TiRe4N3 (space group P6_3/mmc) by Meep, on r2SCAN -> wire-grid extinction ratio at 365 nm 44.6 dB, wire-grid transmittance at 365 nm 61 %
NaTiPdAgBi2 (space group I2_12_12_1) by r²SCAN -> bulk modulus 68 GPa
Bi2PdGeSb2O12 (space group P312) by Meep, on r2SCAN+rVV10 with the gap of HSE06 -> wire-grid extinction ratio at 193 nm 41.6 dB, wire-grid transmittance at 193 nm 27 %
LiNi4Be3 (space group Im-3m) by r²SCAN -> net moment 0.00 μB/atom
Ca2Pd2Pt2P3 (space group I-4m2) by r²SCAN -> energy of formation -1.06 eV/atom
BeAl2Se4 (space group I-42m) by HSE -> calculated band gap 3.36 eV
CaCu3O4 (space group Pm-3n), temperature: 300 by Boltzmann equation in PET-MAD, on a structure that the potential relaxed and DFT didn't -> mean lattice thermal conductivity at 300 K by the Boltzmann equation in a learned potential 11.55 W/(m K), lattice thermal conductivity in its best direction at 300 K by the Boltzmann equation in a learned potential 11.55 W/(m K), lattice thermal conductivity in its worst direction at 300 K by the Boltzmann equation in a learned potential 11.55 W/(m K), ratio of the best direction's lattice thermal conductivity to the worst's at 300 K by the Boltzmann equation in a learned potential 1.00, mean lattice thermal conductivity with one isotope of each element at 300 K by the Boltzmann equation in a learned potential 11.77 W/(m K), mean width of the phonons, as a share of their frequency, at 300 K by the Boltzmann equation in a learned potential 1.30 %
ScNiC2 (space group P4/nmm) by r²SCAN -> volume 10.2 Å³/atom
CaPt2Si2 (space group I4/mmm) by r²SCAN -> density 9.28 g/cm³, energy above competing phases 52 meV/atom, cohesive energy 5.52 eV/atom, states at Fermi level 0.47 per eV per atom
CdIn4Sn (space group Cmmm) by r²SCAN -> spin polarisation of the current, negative for the minority spin 0.00 %, lowest plasma frequency of any direction 8.38 eV, highest plasma frequency of any direction 8.62 eV, resistivity times mean free path 9.4 10⁻¹⁶ Ω m², resistivity times mean free path, along the best axis 9.2 10⁻¹⁶ Ω m², resistivity times mean free path, along the worst axis 9.7 10⁻¹⁶ Ω m²
hcp Al (space group P63/mmc), (0001) surface by r²SCAN -> surface energy 0.83 J/m2; vs observed: Al (Fm-3m): mean surface energy = 1.08 J/m² (at the melting point)
beta-PbO (space group Pbcm) by r2SCAN with the gap of HSE06, with independent particles -> film's extinction coefficient k at 248 nm 1.53, film's refractive index n at 248 nm 2.77
MgNbB4 (space group P6/mmm) by r²SCAN -> resistivity at 300 K of a square wire 8 nm wide in r2SCAN 24.5 μΩ cm
Sc3Pt4Zn (space group P4/mmm) by r²SCAN -> spin polarisation of the current, negative for the minority spin 0.00 %, lowest plasma frequency of any direction 2.74 eV, highest plasma frequency of any direction 6.58 eV, resistivity times mean free path 11.7 10⁻¹⁶ Ω m², resistivity times mean free path, along the best axis 8.5 10⁻¹⁶ Ω m², resistivity times mean free path, along the worst axis 49.0 10⁻¹⁶ Ω m²
Be6GeO8 (space group P-42m) by r²SCAN -> density 3.62 g/cm³, energy above competing phases 64 meV/atom, cohesive energy 5.98 eV/atom
BeCdZn2P4 (11-1) surface (space group P2_1) by r²SCAN -> surface energy 0.63 J/m2
MgHfTe2Br2 (space group P-3m1) by r2SCAN+D4 -> density 5.74 g/cm³, energy above competing phases 12 meV/atom, states at Fermi level 0.11 per eV per atom
Li2CrW2O8 (space group P-1) by r2SCAN+U -> volume 10.5 Å³/atom
KBeAlAsP (space group Imm2), temperature: 300 by r2SCAN+rVV10 -> lattice thermal conductivity along c at 300 K by the Boltzmann equation in r2SCAN 1.66 W/(m K)
MnNiZn (space group Cmcm) by r²SCAN -> energy of formation -0.22 eV/atom
Mg2AlNbO6 (space group R3) by r²SCAN -> shear modulus 106 GPa, Young's modulus 270 GPa
BaIr2P2 (space group P3_221), temperature: 300 by Boltzmann equation in r2SCAN -> mean lattice thermal conductivity in r2SCAN at 300 K 6.6 W/(m K), lattice thermal conductivity in its worst direction at 300 K by the Boltzmann equation in r2SCAN 5.69 W/(m K), ratio of the best direction's lattice thermal conductivity to the worst's at 300 K by the Boltzmann equation in r2SCAN 1.48, mean width of the phonons, as a share of their frequency, at 300 K by the Boltzmann equation in r2SCAN 0.77 %, share of the lattice thermal conductivity that is tunnelling between modes at 300 K by the Boltzmann equation in r2SCAN 1.65 %
Y5Ru2Bi (space group I4/mcm) by r2SCAN, from the optical spectrum -> plasma energy of the free electrons 2.43 eV
Cu6CdZn5 (space group P-3m1) by r²SCAN -> calculated band gap 0.00 eV